At the r²SCAN on HSE06 geometries level, S at a substitutional site adjacent to Si at a substitutional site (S_Ge–Si_Ge) in Ge (at the measured lattice, charge +1, spin 1/2, about Cs symmetry, nucleus: Ge with 4 Ge at 2.44 to 2.45 Å, 3.92 Å from the atom with the most spin, mean of 2 alike) shows a ∫(ρ↑ − ρ↓) dV over the atom's Voronoi cell of 0.029 electrons.
According to r²SCAN+rVV10, the etch step (*N)2(*NH)Si(NH2) + HF(g) + HF(g) → (*N)2(*NH)SiF + HF(g) + NH3(g) (HF replacing NH2, with a second HF as the proton's relay) on β-Si3N4(0001) with 6.0 NH2 and 6.0 NH per nm² (1.50 nm² cell) (remark: a proton is already shared or passed in the adsorbed state) has a ZPVE correction to the pre-reaction co-adsorption energy of both molecules of 0.20 eV.
At the r²SCAN+rVV10 level, a gain peak (mostly the O-H stretch of weakly hydrogen-bonded OH bonded to two Zn) in the infrared difference spectrum (after less before, reacting groups only, field normal to the surface, 20 cm-1 line width) of the step O-H* + O-AlCl2* → (O)2AlCl* + HCl (earlier: AlCl3 monomer binds at O-H and loses Cl as HCl) on amorphous InGaZnO4 with a surface OH density of 6.9 nm⁻² (supercell cross-section 1.2 nm²) (remark: not checked against measurements; one small patch, and a learned potential made the glass; other bonds also changed, which the equation doesn't show; the product may have lower forms) shows a per-cell gain in infrared absorption intensity, given as that of one equally tall line of 75 km/mol.
According to r²SCAN, diffusion of niobium in bulk ruthenium (remark: this method missed its lab check) has a total activation energy for diffusion of 5.05 eV.
According to DD-PBE0, F on O's site in amorphous In-Ga-Zn oxide (In:Ga:Zn = 1:3:2) (at an O site originally bonded to Ga at 1.79 Å, Zn at 1.94 Å, Zn at 2.10 Å, In at 2.41 Å) (remark: a learned potential made the glass; not checked against measurements; one site in one model) has a Fermi level, counted upwards from the conduction band minimum, at which the ion takes two electrons and parts into a neutral O vacancy and a distant ion (charge +1) of -0.50 eV.
According to DD-r²SCAN, F substituting for O adjacent to a Ga vacancy defect (F_O–v_Ga) in beta-Ga2O3 (C2/m, #12) (Ga site with 4 O neighbours at a mean 1.84 Å and O site with 3 Ga neighbours at a mean 1.91 Å, magnetic moment 1 μ_B at q = -1 and 0 μ_B at q = -2, metastable configuration at q = -2) (remark: such values missed their lab check) has an emission linewidth at 0 K for electron capture by the -1 charge state of 0.59 eV.
At the DD-r²SCAN level, As substituting for O (As_O) in monoclinic ZrO2 (P2_1/c, #14) (O site surrounded by 4 Zr atoms averaging 2.21 Å away, m_tot(q = +3) = 0 μB, m_tot(q = +2) = 1 μB, q = +2 not in its ground-state configuration) (remark: it has rearranged away from the named sites; one charge is never the lowest (negative U); the host also self-traps holes; such values missed their lab check) shows a luminescence band width at 0 K for capture of a hole by the defect with charge +2 of 0.54 eV.
At the RPBE at r²SCAN's lattice level, Cu substituting for Zn adjacent to Si substituting for Zn (Cu_Zn–Si_Zn) in ZnO (charge +1, C1 symmetry, local vibrational mode: the highest of 6, mainly a stretch of O-Si) (remark: its lab check passed, but had no case like this) shows an ω_harm of 890 1/cm.